DFT results

* LiIn9SnSe4S12 in #25: r2SCAN+rVV10 total magnetic moment per atom 0.00 μB/atom
* BaSn2O5 in #2, (001) surface plane: r²SCAN semi-local DFT ionization potential (IP) 4.08 eV, E_vac − E_CBM (semilocal DFT) 0.82 eV
* CaMg3Te4 in #166: HSE06 calculated energy gap 2.18 eV
* Na2LiYIn2S6 in #12: r²SCAN calculated direct band gap 2.53 eV, calculated band gap including spin-orbit coupling 2.51 eV
* SrNi4O8 in #166: r2SCAN+U formation energy -1.26 eV per atom
* Hf12Re5Os4Ag5 in Cmmm: r²SCAN total magnetic moment per atom 0.00 μB/atom
* LiScRh4Ga2 in R-3m, (10-10) surface: r²SCAN WF 3.99 eV
* Ni5Be6 in Immm, (123) surface, no spin: r²SCAN specific surface energy 2.42 J/m²